Computed values

We ran BLYP on Ir2As3N in #4 and found that its calculated band-gap energy is 0.32 eV.

We ran DFT (PBEsol) on C8H28F10N4O2Ti2 in P21/c (remark: not the ground state; doubtful) and found that its lattice parameter a is 8.389 Å and its unit-cell parameter b is 10.97 Å.

When PbPtO4 in P2/m (on the lattice of SnPtO4) is calculated with QSGW, the calculated band-gap energy is 1.95 eV.

When Mo4Rh8Co3Ni in Cm (+2% biaxial strain in the (010) plane) is calculated with r2SCAN meta-GGA, the density of states N(E) averaged over approximately EF ± 0.4 eV is 0.724 states/eV per atom, the spin polarisation near the Fermi level is -2.63 % and the highest spin magnetic moment among all atomic sites is 1.724 μB.

When cesium bismuth telluride (CsBi4Te6) in #12 is calculated with HSE06 hybrid DFT, the shortest Bi–neighbor distance in the first coordination shell is 2.965 Å and the longest Bi bond length in the first coordination shell is 3.565 Å.

When W4Se5S3 in #8 (+0.75% axial strain in the [010] direction) is calculated with r2SCAN+D3(BJ), the lattice parameter a is 26.29 Å, the unit-cell parameter b is 3.274 Å, the cell parameter along the c axis is 5.610 Å, the density is 8.614 g/cm^3, the mean NN distance is 2.455 Å and the shortest S–neighbor distance in the first coordination shell is 2.396 Å.

We ran r2SCAN meta-GGA on InAlWO6 in #163 (under biaxial strain of -2.4% in the (11-20) plane) and found that its out-of-plane strain ε⊥ for the (11-20) orientation is 1.846 %.

When hexagonal potassium bismuthide in #194 (under an applied pressure of 2 GPa) is calculated with HSE06@PBE, the calculated band-gap energy is 0.81 eV.

We ran SevenNet-l3i5 (machine-learned potential) on Zr3Nb2Pt in #65 and found that its lowest zone-center optical phonon frequency (negative if imaginary) is 44.27 cm-1.

We ran r2SCAN+D3(BJ) on Ni3Nb2S8 in #164 (remark: not the ground state) and found that its magnetic moment per atom is 0.46 Bohr magnetons per atom.

When TaPt3Se8 in C2/m (-0.8% uniaxial strain along [001]) is calculated with r2SCAN+D3(BJ), the volume is 22.1 Å3/atom.

We ran r2SCAN+D3(BJ) on AlSeCl in Pmmn and found that its volume is 21.4 Å3/atom.

When Al5InP2As4 in #156 (uniaxial [1-100] strain of +2%, laterally clamped) is calculated with DFT (PBEsol), the effective mass of electrons is 0.34 m₀.

When LiCuAl2Se2S2 in #5 is calculated with r2SCAN+rVV10 (remark: doubtful), the hole conductivity effective mass (directional harmonic mean) is 2.671 m₀.

We ran rVV10 on C14H14N4O4 in #2 and found that its calculated band-gap energy is 1.63 eV.

When Pd3Si4 in #166 (under biaxial strain of -1.2% in the (0001) plane) is calculated with r2SCAN meta-GGA, the out-of-plane strain ε⊥ for the (0001) orientation is 1.196 %.